First-principles data

PBE+D3(BJ) predicts that SnZnN₂ (R3m) (remark: without LO-TO splitting) has a highest phonon wavenumber at q = 0 (without LO–TO splitting) of 617 cm^-1.
MACE-MPA-0 (machine-learned potential) gives Mn₃Pt₃Fe₂ (P4mm) (remark: without LO-TO splitting) a highest phonon wavenumber at q = 0 (without LO–TO splitting) of 205 cm^-1.
PET-MAD-S 1.6 (machine-learned potential) predicts that L10 NiCu (+3% strain applied along the [100] axis) (remark: without LO-TO splitting) has a highest phonon wavenumber at q = 0 (without LO–TO splitting) of 289 cm^-1.
CHGNet 0.3.0 (machine-learned potential) predicts that a nanosheet of GaS (remark: without LO-TO splitting) has a highest phonon wavenumber at q = 0 (without LO–TO splitting) of 260 cm^-1.